Relaxed structures from a DFT study of W on Pt's site at the 1/2⟨110⟩ 60° dislocation in Pt (Fm-3m)

They can include metastable forms and reference structures, such as a clean host or a free molecule. Learned potentials proposed many of the starting structures, and made any amorphous part.

The defect in the dipole's cell (Pt629W), relaxed in PBEsol with the first 426 atoms held:
630
Lattice="42.2779 0 -0.6929 1.1936 27.1104 0.6847 0 0 8.3149" pbc="T T T"
Pt 40.86 10.074 -0.264
Pt 42.398 12.442 -0.335
Pt 39.259 14.587 -0.259
Pt 14.929 1.365 -0.198
Pt 25.012 7.633 -0.173
Pt 39.349 7.726 -0.17
Pt 36.134 9.88 -0.16
Pt 37.696 12.225 -0.211
Pt 41.211 3.319 -0.053
Pt 37.839 5.403 -0.083
Pt 29.799 7.508 -0.136
Pt 34.577 7.553 -0.115
Pt 31.403 9.778 -0.118
Pt 26.667 9.852 -0.117
Pt 28.278 12.093 -0.078
Pt 32.986 12.081 -0.124
Pt 39.685 1.034 0.012
Pt 23.578 12.271 -0.046
Pt 20.491 14.74 0.061
Pt 6.497 8.136 0.16
Pt 19.104 19.406 0.208
Pt 3.283 10.302 0.276
Pt 1.832 7.935 0.397
Pt 3.902 3.552 0.641
Pt 0.425 5.613 0.55
Pt 2.385 1.282 0.67
Pt 5.384 5.79 0.67
Pt 7.409 1.505 0.841
Pt 42.799 23.824 0.782
Pt 41.306 21.53 0.872
Pt 17.409 1.259 1.143
Pt 40.049 12.33 1.115
Pt 41.607 14.702 1.062
Pt 12.444 1.446 1.191
Pt 19.124 3.394 1.151
Pt 9.064 3.68 1.159
Pt 20.866 5.542 1.173
Pt 15.929 5.752 1.247
Pt 27.405 7.556 1.227
Pt 22.625 7.728 1.214
Pt 41.734 7.829 1.162
Pt 38.498 9.97 1.181
Pt 35.341 12.139 1.224
Pt 36.91 14.479 1.191
Pt 14.135 3.605 1.255
Pt 35.419 5.313 1.308
Pt 40.266 5.507 1.277
Pt 10.762 5.854 1.346
Pt 32.19 7.507 1.269
Pt 36.963 7.631 1.253
Pt 17.899 7.949 1.26
Pt 13.284 8.148 1.343
Pt 29.034 9.793 1.27
Pt 33.769 9.811 1.255
Pt 24.306 9.941 1.27
Pt 19.616 10.17 1.302
Pt 30.632 12.061 1.289
Pt 25.925 12.167 1.324
Pt 42.171 1.156 1.377
Pt 38.747 3.204 1.353
Pt 8.763 8.133 1.436
Pt 14.958 10.408 1.369
Pt 21.236 12.392 1.36
Pt 16.558 12.638 1.411
Pt 22.828 14.614 1.423
Pt 2.049 26.11 1.411
Pt 7.009 26.345 1.436
Pt 10.299 10.499 1.458
Pt 11.866 12.784 1.473
Pt 18.149 14.861 1.467
Pt 13.451 15.044 1.499
Pt 8.742 15.061 1.545
Pt 19.773 17.083 1.526
Pt 15.062 17.283 1.539
Pt 10.327 17.362 1.539
Pt 7.154 19.589 1.536
Pt 3.893 21.74 1.505
Pt 8.726 21.892 1.52
Pt 5.439 24.047 1.453
Pt 5.625 10.413 1.583
Pt 7.17 12.741 1.56
Pt 4.032 14.919 1.631
Pt 5.595 17.263 1.58
Pt 2.381 19.417 1.591
Pt 16.719 19.502 1.596
Pt 11.931 19.631 1.558
Pt 13.566 21.857 1.617
Pt 10.327 24.161 1.561
Pt 4.186 8.041 1.68
Pt 0.937 10.184 1.742
Pt 2.468 12.557 1.679
Pt 0.869 17.07 1.684
Pt 18.426 21.693 1.653
Pt 15.229 24.049 1.711
Pt 11.971 26.372 1.709
Pt 16.908 26.219 1.792
Pt 2.878 5.714 1.933
Pt 1.406 3.435 2.005
Pt 4.893 1.414 2.082
Pt 41.839 25.987 2.124
Pt 6.46 3.672 2.175
Pt 42.273 19.314 2.337
Pt 42.398 12.442 2.437
Pt 40.791 16.959 2.449
Pt 9.943 1.492 2.474
Pt 40.859 10.074 2.507
Pt 39.259 14.587 2.513
Pt 14.929 1.365 2.573
Pt 16.637 3.508 2.587
Pt 18.411 5.65 2.59
Pt 8.079 5.824 2.644
Pt 29.799 7.508 2.636
Pt 25.012 7.633 2.599
Pt 39.349 7.726 2.602
Pt 20.252 7.835 2.617
Pt 36.134 9.88 2.612
Pt 32.986 12.081 2.648
Pt 37.696 12.225 2.561
Pt 41.211 3.319 2.719
Pt 11.615 3.668 2.662
Pt 37.839 5.403 2.688
Pt 13.394 5.828 2.683
Pt 34.577 7.553 2.657
Pt 15.576 8.061 2.684
Pt 31.403 9.778 2.654
Pt 26.667 9.852 2.654
Pt 21.955 10.049 2.667
Pt 17.285 10.295 2.717
Pt 28.278 12.093 2.694
Pt 23.578 12.271 2.726
Pt 39.685 1.034 2.783
Pt 11.017 8.177 2.773
Pt 12.629 10.482 2.798
Pt 18.898 12.518 2.77
Pt 14.214 12.732 2.826
Pt 20.491 14.74 2.833
Pt 2.986 23.939 2.84
Pt 4.534 26.236 2.789
Pt 6.497 8.136 2.932
Pt 7.97 10.47 2.898
Pt 9.519 12.784 2.899
Pt 15.803 14.967 2.87
Pt 11.096 15.078 2.904
Pt 17.423 17.193 2.923
Pt 7.96 17.331 2.938
Pt 12.695 17.344 2.923
Pt 4.767 19.512 2.939
Pt 9.541 19.634 2.925
Pt 1.466 21.637 2.916
Pt 6.312 21.83 2.886
Pt 11.142 21.902 2.95
Pt 7.883 24.131 2.87
Pt 9.486 26.403 2.935
Pt 3.283 10.302 3.048
Pt 4.817 12.664 3.001
Pt 6.387 15.004 2.968
Pt 3.231 17.173 3.01
Pt 19.104 19.406 2.98
Pt 14.325 19.58 2.967
Pt 15.994 21.783 3.035
Pt 12.779 24.121 3.044
Pt 1.679 14.814 3.077
Pt 17.681 23.958 3.103
Pt 1.832 7.935 3.169
Pt 14.443 26.308 3.173
Pt 0.425 5.613 3.322
Pt 2.385 1.282 3.441
Pt 3.902 3.552 3.412
Pt 5.385 5.79 3.442
Pt 7.409 1.505 3.613
Pt 41.306 21.53 3.643
Pt 42.799 23.824 3.553
Pt 41.607 14.702 3.833
Pt 17.409 1.259 3.915
Pt 19.124 3.394 3.923
Pt 9.064 3.68 3.931
Pt 20.866 5.543 3.944
Pt 41.734 7.829 3.933
Pt 40.049 12.33 3.886
Pt 12.444 1.446 3.963
Pt 14.135 3.605 4.027
Pt 40.266 5.507 4.048
Pt 15.929 5.752 4.018
Pt 32.19 7.507 4.04
Pt 27.405 7.556 3.998
Pt 36.963 7.631 4.025
Pt 22.625 7.728 3.986
Pt 17.9 7.949 4.032
Pt 29.034 9.793 4.042
Pt 33.769 9.811 4.026
Pt 24.306 9.941 4.042
Pt 38.498 9.97 3.953
Pt 35.341 12.139 3.996
Pt 36.91 14.479 3.962
Pt 42.171 1.156 4.149
Pt 38.747 3.204 4.125
Pt 35.419 5.313 4.079
Pt 10.763 5.854 4.118
Pt 13.284 8.148 4.114
Pt 19.616 10.17 4.074
Pt 14.958 10.408 4.14
Pt 30.632 12.061 4.061
Pt 25.925 12.167 4.095
Pt 21.236 12.392 4.132
Pt 8.763 8.133 4.208
Pt 10.299 10.499 4.23
Pt 16.558 12.638 4.183
Pt 11.866 12.784 4.245
Pt 22.828 14.614 4.195
Pt 18.149 14.861 4.239
Pt 5.439 24.047 4.225
Pt 2.049 26.11 4.182
Pt 7.009 26.345 4.208
Pt 7.17 12.741 4.331
Pt 13.451 15.044 4.271
Pt 8.742 15.061 4.316
Pt 19.773 17.083 4.298
Pt 15.062 17.283 4.311
Pt 10.327 17.362 4.311
Pt 7.153 19.589 4.308
Pt 11.931 19.631 4.33
Pt 3.893 21.74 4.277
Pt 8.726 21.892 4.292
Pt 10.327 24.161 4.332
Pt 5.625 10.413 4.355
Pt 2.468 12.557 4.45
Pt 4.032 14.919 4.403
Pt 5.595 17.263 4.352
Pt 2.381 19.417 4.362
Pt 16.719 19.502 4.367
Pt 18.426 21.693 4.425
Pt 13.566 21.857 4.389
Pt 4.186 8.041 4.452
Pt 0.937 10.184 4.514
Pt 0.869 17.07 4.456
Pt 15.229 24.049 4.482
Pt 11.971 26.372 4.48
Pt 16.908 26.219 4.564
Pt 2.878 5.714 4.705
Pt 1.406 3.435 4.777
Pt 4.894 1.414 4.854
Pt 6.46 3.672 4.947
Pt 41.839 25.987 4.895
Pt 42.273 19.314 5.109
Pt 9.943 1.492 5.246
Pt 42.398 12.442 5.208
Pt 40.791 16.959 5.22
Pt 14.929 1.365 5.345
Pt 40.859 10.074 5.279
Pt 37.696 12.225 5.332
Pt 39.259 14.587 5.284
Pt 16.638 3.508 5.359
Pt 11.615 3.668 5.433
Pt 18.412 5.65 5.362
Pt 8.079 5.824 5.416
Pt 29.799 7.508 5.408
Pt 25.012 7.633 5.37
Pt 34.577 7.553 5.428
Pt 39.349 7.726 5.373
Pt 20.252 7.835 5.389
Pt 31.403 9.778 5.425
Pt 26.667 9.852 5.426
Pt 36.134 9.88 5.384
Pt 21.955 10.049 5.439
Pt 32.986 12.081 5.419
Pt 41.211 3.319 5.491
Pt 37.839 5.403 5.46
Pt 13.394 5.828 5.455
Pt 15.576 8.061 5.456
Pt 11.017 8.177 5.545
Pt 17.285 10.295 5.489
Pt 28.278 12.093 5.466
Pt 23.578 12.271 5.498
Pt 18.898 12.518 5.542
Pt 39.685 1.034 5.555
Pt 12.629 10.482 5.569
Pt 14.214 12.732 5.597
Pt 20.491 14.74 5.604
Pt 15.803 14.967 5.641
Pt 2.986 23.939 5.612
Pt 7.883 24.131 5.642
Pt 4.534 26.236 5.56
Pt 6.497 8.136 5.703
Pt 7.97 10.47 5.67
Pt 9.519 12.784 5.67
Pt 6.387 15.004 5.739
Pt 11.096 15.078 5.675
Pt 17.423 17.193 5.695
Pt 7.96 17.331 5.71
Pt 12.695 17.344 5.695
Pt 4.767 19.512 5.711
Pt 9.541 19.634 5.697
Pt 14.325 19.58 5.739
Pt 1.465 21.637 5.688
Pt 6.312 21.83 5.658
Pt 11.142 21.902 5.722
Pt 9.486 26.403 5.706
Pt 3.283 10.302 5.819
Pt 4.817 12.664 5.772
Pt 1.679 14.814 5.848
Pt 3.231 17.173 5.782
Pt 19.104 19.406 5.751
Pt 15.994 21.783 5.807
Pt 12.779 24.121 5.815
Pt 1.832 7.935 5.94
Pt 17.68 23.958 5.875
Pt 14.443 26.308 5.944
Pt 0.425 5.613 6.093
Pt 2.385 1.282 6.213
Pt 3.902 3.552 6.184
Pt 5.385 5.79 6.213
Pt 42.799 23.824 6.325
Pt 7.409 1.505 6.384
Pt 41.306 21.53 6.415
Pt 41.607 14.702 6.605
Pt 17.409 1.259 6.687
Pt 12.444 1.446 6.735
Pt 19.124 3.394 6.695
Pt 9.064 3.68 6.702
Pt 20.866 5.543 6.716
Pt 41.734 7.829 6.705
Pt 38.498 9.97 6.725
Pt 40.049 12.33 6.658
Pt 36.91 14.479 6.734
Pt 14.135 3.605 6.798
Pt 40.266 5.507 6.82
Pt 15.929 5.752 6.79
Pt 32.19 7.507 6.812
Pt 27.405 7.556 6.77
Pt 36.963 7.631 6.797
Pt 22.625 7.728 6.758
Pt 17.9 7.949 6.803
Pt 29.034 9.793 6.814
Pt 33.769 9.811 6.798
Pt 24.306 9.941 6.814
Pt 19.616 10.17 6.846
Pt 30.632 12.061 6.832
Pt 35.341 12.139 6.768
Pt 42.171 1.156 6.921
Pt 38.747 3.204 6.897
Pt 35.419 5.313 6.851
Pt 10.762 5.854 6.889
Pt 13.284 8.148 6.886
Pt 14.958 10.408 6.912
Pt 25.925 12.167 6.867
Pt 21.236 12.392 6.904
Pt 8.763 8.133 6.98
Pt 10.299 10.499 7.002
Pt 16.558 12.638 6.954
Pt 11.866 12.784 7.017
Pt 22.828 14.614 6.966
Pt 18.149 14.861 7.011
Pt 13.451 15.044 7.042
Pt 3.893 21.74 7.048
Pt 5.439 24.047 6.996
Pt 2.049 26.11 6.954
Pt 7.009 26.345 6.979
Pt 5.625 10.413 7.126
Pt 7.17 12.741 7.103
Pt 8.742 15.061 7.088
Pt 19.773 17.083 7.07
Pt 5.595 17.263 7.123
Pt 15.062 17.283 7.083
Pt 10.327 17.362 7.083
Pt 2.381 19.417 7.134
Pt 16.719 19.502 7.139
Pt 7.153 19.589 7.08
Pt 11.931 19.631 7.101
Pt 8.726 21.892 7.063
Pt 10.327 24.161 7.104
Pt 4.186 8.041 7.224
Pt 2.468 12.557 7.222
Pt 4.032 14.919 7.174
Pt 0.869 17.07 7.227
Pt 18.426 21.693 7.196
Pt 13.566 21.857 7.16
Pt 0.937 10.184 7.286
Pt 15.229 24.049 7.254
Pt 16.908 26.219 7.336
Pt 11.971 26.372 7.252
Pt 1.406 3.435 7.549
Pt 2.878 5.714 7.477
Pt 4.893 1.414 7.625
Pt 6.46 3.672 7.718
Pt 41.839 25.987 7.667
Pt 42.273 19.314 7.88
Pt 9.943 1.492 8.018
Pt 40.791 16.959 7.992
Pt 16.637 3.508 8.131
Pt 18.411 5.65 8.134
Pt 11.615 3.668 8.205
Pt 8.079 5.824 8.187
Pt 13.393 5.828 8.227
Pt 20.252 7.835 8.16
Pt 15.576 8.061 8.227
Pt 21.955 10.049 8.211
Pt 11.017 8.177 8.317
Pt 17.285 10.295 8.261
Pt 12.629 10.482 8.341
Pt 18.898 12.518 8.314
Pt 4.533 26.236 8.332
Pt 7.97 10.47 8.442
Pt 14.214 12.732 8.369
Pt 9.519 12.784 8.442
Pt 15.803 14.967 8.413
Pt 11.096 15.078 8.447
Pt 6.312 21.83 8.429
Pt 2.986 23.939 8.384
Pt 7.883 24.131 8.414
Pt 4.817 12.664 8.544
Pt 6.387 15.004 8.511
Pt 17.423 17.193 8.467
Pt 7.96 17.331 8.482
Pt 12.695 17.344 8.467
Pt 4.767 19.512 8.483
Pt 9.541 19.634 8.468
Pt 14.325 19.58 8.511
Pt 1.465 21.637 8.46
Pt 11.142 21.902 8.493
Pt 9.485 26.403 8.478
Pt 1.679 14.814 8.62
Pt 3.231 17.173 8.554
Pt 15.994 21.783 8.578
Pt 17.68 23.958 8.647
Pt 12.779 24.121 8.587
Pt 14.443 26.308 8.716
Pt 24.831 0.912 -0.357
Pt 29.757 0.773 -0.292
Pt 19.89 1.138 -0.294
Pt 26.501 3.088 -0.282
Pt 28.163 5.282 -0.194
Pt 23.303 5.441 -0.228
Pt 31.406 2.983 -0.142
Pt 33.005 5.252 -0.097
Pt 29.863 14.35 -0.052
Pt 34.559 14.403 -0.14
Pt 34.719 0.795 -0.021
Pt 36.297 3.095 -0.03
Pt 25.167 14.497 0.011
Pt 31.429 16.635 -0.036
Pt 32.956 19.013 -0.01
Pt 26.764 16.726 0.056
Pt 22.109 16.965 0.121
Pt 28.435 18.974 0.083
Pt 31.016 21.29 0.091
Pt 23.826 19.19 0.166
Pt 25.835 21.393 0.181
Pt 20.872 21.594 0.249
Pt 27.668 23.518 0.167
Pt 32.619 23.467 0.241
Pt 29.311 25.67 0.226
Pt 22.621 23.739 0.27
Pt 24.335 25.869 0.285
Pt 19.376 26.112 0.374
Pt 34.293 25.637 0.555
Pt 36.338 21.36 0.732
Pt 39.345 25.861 0.749
Pt 37.825 23.594 0.768
Pt 27.288 0.836 1.036
Pt 39.896 19.209 1.021
Pt 22.365 1.014 1.052
Pt 24.05 3.173 1.097
Pt 38.444 16.843 1.144
Pt 28.946 3.025 1.151
Pt 30.588 5.239 1.243
Pt 25.732 5.357 1.161
Pt 32.25 0.746 1.251
Pt 33.852 3.012 1.32
Pt 32.212 14.354 1.293
Pt 33.758 16.677 1.294
Pt 35.226 19.017 1.262
Pt 37.199 0.906 1.403
Pt 27.511 14.398 1.368
Pt 29.096 16.637 1.397
Pt 30.692 18.948 1.433
Pt 24.437 16.841 1.478
Pt 26.145 19.074 1.515
Pt 28.341 21.279 1.538
Pt 33.644 21.332 1.539
Pt 30.127 23.453 1.506
Pt 21.476 19.301 1.578
Pt 23.326 21.49 1.606
Pt 25.109 23.624 1.613
Pt 26.829 25.758 1.63
Pt 20.136 23.853 1.693
Pt 31.786 25.668 1.719
Pt 21.85 25.991 1.714
Pt 35.263 23.479 1.998
Pt 36.836 25.728 2.1
Pt 40.327 23.709 2.184
Pt 38.852 21.43 2.251
Pt 24.834 0.907 2.413
Pt 29.757 0.784 2.48
Pt 19.888 1.138 2.478
Pt 26.49 3.108 2.49
Pt 21.594 3.277 2.501
Pt 23.304 5.44 2.544
Pt 37.539 19.105 2.512
Pt 31.405 2.986 2.63
Pt 28.164 5.286 2.578
Pt 34.559 14.405 2.632
Pt 36.102 16.736 2.609
Pt 36.296 3.096 2.74
Pt 33.005 5.25 2.673
Pt 29.862 14.344 2.72
Pt 31.431 16.629 2.734
Pt 34.729 0.798 2.752
Pt 25.166 14.496 2.783
Pt 26.762 16.719 2.828
Pt 32.955 19.017 2.757
Pt 22.11 16.965 2.893
Pt 28.431 18.958 2.86
Pt 23.825 19.19 2.939
Pt 30.957 21.283 2.886
Pt 25.804 21.384 2.956
Pt 20.864 21.591 3.023
Pt 27.623 23.52 2.957
Pt 32.65 23.472 3.025
Pt 22.598 23.739 3.042
Pt 29.305 25.689 3.014
Pt 24.337 25.863 3.055
Pt 19.376 26.112 3.146
Pt 34.327 25.642 3.333
Pt 36.341 21.364 3.502
Pt 37.842 23.595 3.538
Pt 39.35 25.863 3.522
Pt 27.287 0.84 3.799
Pt 22.364 1.015 3.82
Pt 39.896 19.209 3.793
Pt 28.949 3.026 3.921
Pt 24.05 3.173 3.87
Pt 25.733 5.356 3.937
Pt 38.444 16.843 3.916
Pt 32.256 0.751 4.022
Pt 30.589 5.24 4.016
Pt 35.225 19.019 4.032
Pt 33.854 3.013 4.093
Pt 27.511 14.398 4.14
Pt 32.212 14.355 4.066
Pt 33.758 16.679 4.065
Pt 37.197 0.903 4.177
Pt 29.096 16.636 4.17
Pt 30.697 18.945 4.194
Pt 24.438 16.842 4.251
Pt 26.145 19.074 4.291
Pt 28.346 21.282 4.286
Pt 33.64 21.335 4.314
Pt 21.476 19.302 4.351
Pt 23.331 21.492 4.379
Pt 30.128 23.478 4.373
Pt 25.115 23.626 4.384
Pt 26.835 25.754 4.414
Pt 20.138 23.854 4.469
Pt 31.803 25.678 4.47
Pt 21.852 25.991 4.487
Pt 35.264 23.474 4.774
Pt 36.829 25.724 4.874
Pt 38.85 21.431 5.024
Pt 40.327 23.708 4.959
Pt 24.831 0.912 5.181
Pt 19.889 1.137 5.249
Pt 29.764 0.783 5.251
Pt 26.502 3.088 5.263
Pt 21.595 3.277 5.272
Pt 28.164 5.282 5.35
Pt 23.303 5.441 5.316
Pt 37.54 19.103 5.281
Pt 31.41 2.986 5.403
Pt 33.006 5.253 5.444
Pt 34.559 14.404 5.403
Pt 36.102 16.734 5.38
Pt 34.717 0.794 5.525
Pt 36.297 3.094 5.511
Pt 29.863 14.349 5.492
Pt 31.43 16.635 5.505
Pt 32.958 19.016 5.524
Pt 25.167 14.497 5.554
Pt 26.764 16.726 5.6
Pt 28.435 18.973 5.635
Pt 22.109 16.965 5.664
Pt 23.827 19.191 5.71
Pt 30.963 21.291 5.67
Pt 25.846 21.398 5.726
Pt 27.698 23.522 5.749
Pt 20.875 21.595 5.795
Pt 32.579 23.461 5.811
Pt 22.624 23.741 5.815
Pt 29.328 25.675 5.806
Pt 24.337 25.87 5.825
Pt 19.376 26.112 5.918
Pt 34.286 25.63 6.105
Pt 36.341 21.357 6.275
Pt 37.824 23.594 6.313
Pt 39.342 25.86 6.294
Pt 27.293 0.823 6.575
Pt 22.365 1.017 6.593
Pt 24.053 3.174 6.641
Pt 39.895 19.209 6.565
Pt 28.951 3.021 6.694
Pt 25.735 5.352 6.706
Pt 38.444 16.843 6.687
Pt 32.247 0.748 6.796
Pt 30.589 5.239 6.787
Pt 32.212 14.356 6.837
Pt 33.757 16.676 6.837
Pt 35.228 19.008 6.804
Pt 37.194 0.903 6.947
Pt 33.86 3.022 6.865
Pt 27.511 14.401 6.912
Pt 29.097 16.644 6.941
Pt 24.437 16.839 7.022
Pt 30.706 18.943 6.968
Pt 26.143 19.078 7.06
Pt 21.477 19.303 7.122
Pt 28.425 21.306 7.075
Pt 33.666 21.314 7.074
Pt 23.347 21.492 7.149
W 30.106 23.43 7.117
Pt 25.135 23.629 7.153
Pt 20.144 23.853 7.238
Pt 31.732 25.631 7.244
Pt 26.812 25.772 7.178
Pt 21.854 25.991 7.258
Pt 35.246 23.475 7.539
Pt 36.82 25.725 7.644
Pt 40.323 23.708 7.729
Pt 38.848 21.431 7.795
Pt 21.595 3.277 8.044
Pt 37.539 19.104 8.055
Pt 36.102 16.733 8.153
